Computed values

## Mg2Pt3Pd8 [P-1], Pt_{Pd} (q = 0) (next to 2 Mg, 8 Pd and 2 Pt), 26-atom host supercell, chemical potentials taken from the elemental phases
r2SCAN meta-GGA results
energy of formation: -0.04 eV

## K2Pd3Se4 [Fddd], He_{i} (q = 0), 36-atom host supercell, chemical potentials taken from the elemental phases
DFT (PBEsol) results
energy of formation: 0.44 eV

## Pd4AuZn5 [P4/mmm], Zn_{Au} (q = 0), 40-atom host supercell, chemical potentials taken from the elemental phases
r²SCAN+rVV10 results
remark: doubtful: it includes the strain energy of another functional's geometry
energy of formation: 0.35 eV

## Fe2ZnAl [P4/mmm], V_{Zn} (q = 0), 32-atom host supercell, chemical potentials taken from the elemental phases
DFT (PBEsol) results
energy of formation: 1.67 eV

## Ca2HfPt7P3 [I-4m2], V_{Pt} (q = 0) (site 1 of 4), 26-atom host supercell, chemical potentials taken from the elemental phases
PET-OMat-S (machine-learned potential) results
energy of formation: 2.17 eV

## Ti2CF2, V_{C} (q = 0) in a sheet, 45-atom host supercell, chemical potentials taken from the elemental phases
PET-MAD-S 1.6 (machine-learned potential) results
energy of formation: 2.59 eV

## Ti3Nb2 [I4/mmm], V_{Nb} (q = 0), Nb-rich limit, 25-atom supercell
PET-OMAD-S (machine-learned potential) results
energy of formation: 1.39 eV

## Mo10Si5P [C2], Mo_{Si} (q = 0) (next to 10 Mo), 32-atom host supercell, chemical potentials taken from the elemental phases
DFT-LDA results
remark: doubtful: it includes the strain energy of another functional's geometry
energy of formation: 1.71 eV

## Sc3In2Al [P4/mmm], Sc_{In} (q = 0), 24-atom host supercell, chemical potentials taken from the elemental phases
TM results
remark: doubtful: it includes the strain energy of another functional's geometry
energy of formation: 0.84 eV

## Zr4InC2Se [P-6m2], V_{C} (q = 0), 32-atom host supercell, chemical potentials taken from the elemental phases
DFT (PBEsol) results
energy of formation: 3.27 eV

## scandium sesquiselenide [R-3], V_{Sc} (q = 0) (site 2 of 3), Sc-rich limit, 40-atom supercell
DFT (PBEsol) results
energy of formation: 7.01 eV

## boron monoselenide, V_{B} (q = 0) in a sheet, B-rich limit, 36-atom supercell
DFT (PBEsol) results
energy of formation: 1.87 eV

## Mg2Au9Ag [P4/mmm], Ag_{i} (q = 0), 48-atom host supercell, chemical potentials taken from the elemental phases
DFT-LDA results
remark: doubtful: it includes the strain energy of another functional's geometry
energy of formation: 2.59 eV

## ScGa3Al2N6 [P-4m2], neutral N vacancy (site 2 of 3), 48-atom cell, from the pure elements
BEEF-vdW results
remark: doubtful: it includes the strain energy of another functional's geometry
energy of formation: 4.34 eV

## TiPt3Se8 [P-3m1], Ti_{Pt} (q = 0) (site 1 of 2), 36-atom host supercell, chemical potentials taken from the elemental phases
PET-MAD-S 1.6 (machine-learned potential) results
remark: doubtful: it includes the strain energy of another functional's geometry
energy of formation: -1.65 eV

## Cd4SnS4Se [Cm], neutral Cd vacancy (site 4 of 4), 30-atom cell, from the pure elements
r2SCAN meta-GGA results
energy of formation: 1.27 eV

## ordered Sn0.1Ge0.3Si0.6 [Imm2], O_{i} (q = 0), 30-atom host supercell, chemical potentials taken from the elemental phases
SevenNet-0 (machine-learned potential) results
energy of formation: -2.55 eV

## Ca2Pd3Si [R-3m], Ca_{Pd} (q = 0), 24-atom host supercell, chemical potentials taken from the elemental phases
WC results
remark: doubtful: it includes the strain energy of another functional's geometry
energy of formation: 2.36 eV

## Sb3AsTe3 [C2/m], V_{Sb} (q = 0) (site 2 of 3), 42-atom host supercell, chemical potentials taken from the elemental phases
r²SCAN+D3(BJ) results
energy of formation: 0.73 eV

## Ca3TlN [Pm-3m], neutral Ca interstitial, 40-atom cell, from the pure elements
r2SCAN meta-GGA results
remark: doubtful
energy of formation: 2.11 eV

## WMo8 [I4/mmm], neutral O interstitial, 27-atom cell, W-rich
r2SCAN meta-GGA results
energy of formation: 0.17 eV

## ZrTi4VN6 [P1], v_{N} (q = 0) (next to 5 Ti and 1 V), 36-atom host supercell, chemical potentials taken from the elemental phases
HSE06 hybrid DFT results
remark: doubtful: it includes the strain energy of another functional's geometry
energy of formation: 2.55 eV

## Zr4Ru7Ge6 [Im-3m], V_{Zr} (q = 0), 34-atom host supercell, chemical potentials taken from the elemental phases
DFT (PBEsol) results
energy of formation: 4.48 eV

## CaPtN [P42/mmc], neutral N vacancy, 24-atom cell, from the pure elements
MACE-MPA-0 (machine-learned potential) results
energy of formation: 1.26 eV